* thermal ALD of Mo on Mo(110) using Mo(C₆H₆)(CO)₃ and CH₃CH(CH₃)OH, doses: 10 Pa for 2 s then 100 Pa for 10 s, with 5 s purges: a mean-field microkinetic model on rev-vdW-DF2 (worse than guessing on published processes) (remark: this model missed its lab check; the model has no sink for the precursor's carbon, so any that stays limits growth; no growth of Mo, with solid C favoured; that may be false, as this functional puts deposition too far uphill; the precursor alone deposits more if its residues can form a compound; not yet steady) net Mo growth per cycle (400 °C) 0.016 atoms/nm²